Q: What does r2SCAN meta-GGA give for Ge in the Si(001) surface at a strain of −1% and As chemical potential Δμ = −0.3 eV?
A: The surface energy is 0.712 J/m², the clearing potential is -0.975 eV and the distance to a phase boundary is 0.67 eV.

Q: What does r2SCAN meta-GGA give for P in the Ge(001) surface at a strain of +3% and Te chemical potential Δμ = −0.15 eV?
A: The surface energy is 0.297 J/m², the clearing potential is -0.926 eV, the mean surface stress is -0.0603 N/m, the distance to a phase boundary is 0.78 eV and the segregation energy is -0.000296 eV.